{"formula": "hydrogen interstitial defect in amorphous In-Ga-Zn oxide of metal composition In:Ga:Zn = 4:1:1", "xc": "DFT-r2SCAN", "remark": "a learned potential made the glass; not checked against measurements; the RPA puts such levels lower in energy", "standard deviation of ε(+1/-1) across sites (hydride only for q = -1) [eV]": 0.14}
{"formula": "low-density a-InGaZnO4 (5.53 g/cm³) with interstitial H", "xc": "DD-PBE0", "remark": "a learned potential made the glass; not checked against measurements", "standard deviation of ε(+1/-1) across sites (hydride only for q = -1) [eV]": 0.19}
{"formula": "hydrogen interstitial defect in amorphous In-Ga-Zn oxide of metal composition In:Ga:Zn = 10:1:1", "xc": "HISS", "remark": "a learned potential made the glass; not checked against measurements; some of its traps are shallow in r2SCAN, and may ionise in a larger cell", "σ[ε(+1/-1)], site-to-site [eV]": 0.28, "std. dev. of ε(+1/-1) across sites, each charge state taken after any hop to lower energy [eV]": 0.24}
{"formula": "H_i defect in amorphous Ga-Zn oxide, cation ratio Ga:Zn = 1:5", "xc": "DFT-HSE06", "remark": "a learned potential made the glass; not checked against measurements; the RPA puts such levels lower in energy", "standard deviation of ε(+1/-1) across sites (hydride only for q = -1) [eV]": 0.21}